CrFe2Pt [I-4m2, no. 119] by r2SCAN => on-site magnetic moment m_Cr -2.97 Bohr magnetons, on-site magnetic moment m_Pt 0.20 Bohr magnetons
CaRh4As2 [P4_2/mnm, no. 136] by r2SCAN => bulk modulus B 171 GPa
Mg3ReN4 [Pmn2_1, no. 31] by r2SCAN => VBM offset between the two spin channels 3.18 eV, CBM offset between the two spin channels 0.25 eV
LiAc2SbO6 [C2/m] by r2SCAN => effective hole mass along a direction 12° from the a axis 1.4 m₀, hole effective mass along b 1.6 m₀, hole effective mass at 12° from the normal to the ab plane 3.1 m₀
TcO(SO4) [C2/c, no. 15] by r2SCAN => formation enthalpy -1.44 eV atom⁻¹
CoPtSi4 [R-3m, no. 166] by r2SCAN => DOS at the Fermi level 0.17 per eV per atom
La6SbO12 [R-3, no. 148] by r2SCAN => average Bader volume per La atom 18.8 Å³, average Bader volume per Sb atom 9.6 Å³, average Bader volume per O atom 15.4 Å³
MgNi2IrB [P4/mmm] by r2SCAN => elastic modulus c11 348 GPa, elastic modulus c12 87.8 GPa, elastic modulus c13 88.1 GPa, elastic modulus c33 497 GPa, elastic modulus c44 70.3 GPa, elastic modulus c66 56.3 GPa
La2Ni3AgSn4 [P-4m2] by r2SCAN => free-carrier plasma energy without interband screening 4.40 eV, minimum principal-axis bare plasma energy ħω_p,min 3.85 eV, lowest plasmon energy ħω_pl 13.42 eV, α_s (opaque sample) 46 %, daylight transmission at 10 nm thickness 33 %, width of the photon-energy range with hyperbolic dispersion 0.00 eV
Tm2Cu2O5 [Pna2_1, no. 33] by r²SCAN+U => minimum Cu–O interatomic distance 1.93 Å, minimum Tm–O interatomic distance 2.18 Å
RaCO3 [Pnma, no. 62] by r2SCAN => E above hull 0.0 meV per atom, cohesive energy (E_coh) 5.91 eV atom⁻¹, density 5.73 g/cm^3, DFT+SOC formation energy -2.384 eV atom⁻¹
Sr2Pt3Sn [R-3m] by r2SCAN => optical dielectric constant (real part, 633 nm) -8.8, Im(ε) at 633 nm 12
LaBO3 [Pnma, no. 62] by r2SCAN => VB1–VB2 splitting 0.00 eV
SrHfSi2O7 [C2, no. 5] by r2SCAN => hole mass m_h at 8 degrees from [10−1] 2.5 m₀, hole mass m_h at 15 degrees from [101] 4.5 m₀, hole effective mass along b 6.5 m₀
Mg2CoRuSb2 [Ibam, no. 72] by r2SCAN => elastic modulus c44 27.4 GPa, elastic modulus c55 61.5 GPa, elastic modulus c66 25.8 GPa
La4TiO4Se4 [C2/m, no. 12] by r2SCAN => VB1–VB2 splitting 0.09 eV
CsTl2AgBr4 [Cmcm, no. 63] by r²SCAN+rVV10 shifted to the HSE06 gap => refractive index n_a at 589 nm 2.07, n_b(589 nm) 2.07, refractive index along the c axis at 589 nm 2.08
Ba2P3 [P2_1/c, no. 14] by r²SCAN+rVV10 => electron band mass 1.70 m₀
TlThF5 [P2_1/c, no. 14] by r²SCAN shifted to the HSE06 gap => zero-frequency electronic refractive index 1.72, electronic dielectric constant 2.95, real refractive index (589 nm) 1.74, double refraction at long wavelengths 0.014, birefringence at a wavelength of 589 nm 0.019, ν_d 43
Ba8P4OF2 [I4/mmm] by r²SCAN+rVV10 => in-plane (ab) electron effective mass 0.39 m₀
Ti10CuSb5 [I422, no. 97] by r2SCAN (remark: metallic, and in good metals electrons carry most of the heat) => B/G 1.85, v_l 5.74 km/s, transverse speed of sound 3.22 km/s, mean sound velocity v_m 3.58 km/s, characteristic Debye temperature Θ 408 K, glass limit of κ_lat 0.99 W m⁻¹ K⁻¹
Sr2RhAu [Amm2, no. 38] by r2SCAN => number of electrons in occupied 4d states per Rh atom 9.0, occupied Rh 4d band centre relative to E_F -1.07 eV, number of electrons in occupied 5d states per Au atom 9.8, occupied Au 5d band centre relative to E_F -4.57 eV
Ta10Al6B [P-31m, no. 162] by r2SCAN => Ta 5d contribution to N(E_F) in states per eV per Ta atom 0.84, Al 3p contribution to N(E_F) in states per eV per Al atom 0.16, B 2p contribution to N(E_F) in states per eV per B atom 0.079
SrMg5Si3 [Cmcm, no. 63] by r2SCAN => average Bader volume per Sr atom 22.5 Å³, average Bader volume per Mg atom 7.1 Å³, average Bader volume per Si atom 48.5 Å³
Y2IrPt3Ga4 [P-4m2, no. 115], Ir-193 Mossbauer data by r2SCAN => isomer shift (IS) at the Ir site relative to Ir metal -0.34 mm/s
AgPdSe2 [R-3m, no. 166] by r2SCAN => optical dielectric constant (real part, 633 nm) -16, Im(ε) at 633 nm 16
MgHf3Ni8 [R3m, no. 160] by r2SCAN => free-carrier plasma energy without interband screening 2.61 eV, lowest plasmon energy ħω_pl 15.65 eV, −ε_1/ε_2 at 633 nm 0.40, α_s (opaque sample) 35 %, daylight transmission at 10 nm thickness 20 %, width of the photon-energy range with hyperbolic dispersion 0.00 eV
ZrPdPt4 [C2/m, no. 12] by r2SCAN => zz component of the Zr electric-field-gradient tensor in its principal axis system 4.27 ×10²¹ V/m², zirconium electric field gradient (EFG) asymmetry parameter 0.51, Zr NQCC (absolute value) 18.2 MHz, highest-frequency Zr NQR line 5.21 MHz, zz component of the Pd electric-field-gradient tensor in its principal axis system 8.56 ×10²¹ V/m², palladium electric field gradient (EFG) asymmetry parameter 0.16
Fe2MoAl [P4/mmm, no. 123] by r2SCAN => number of electrons in occupied 3d states per Fe atom 6.8, occupied Fe 3d band centre relative to E_F -2.56 eV, number of electrons in occupied 4d states per Mo atom 5.4, occupied Mo 4d band centre relative to E_F -2.67 eV, number of electrons in occupied 3p states per Al atom 2.5, occupied Al 3p band centre relative to E_F -3.69 eV
SrAu4Te [F-43m] by r2SCAN => optical dielectric constant (real part, 633 nm) 12, Im(ε) at 633 nm 31
Cd2BrCl3 [Pm, no. 6] by r²SCAN+rVV10 shifted to the HSE06 gap => zero-frequency electronic refractive index 1.88, electronic dielectric constant 3.55, real refractive index (589 nm) 1.92, double refraction at long wavelengths 0.037, birefringence at a wavelength of 589 nm 0.040, ν_d 33
Sr2O(OH)2 [P-3m1, no. 164] by r²SCAN+rVV10 => calculated energy gap 3.98 eV